Computed values

Cu2ZnTi2Ta2O12 (P222, No. 16) | r2SCAN+U | calculated bandgap: 1.87 eV
LiIr (P-6m2, No. 187) | PBEsol | net magnetic moment μ: 0.00 μB/atom
Li2Ba2(SO4)3(100) slab (P2_13, No. 198) | r²SCAN | γ_surf: 0.38 J/m^2
Zn4Si10O23F2(201) slab (C2, No. 5) | r²SCAN | γ_surf: 0.95 J/m^2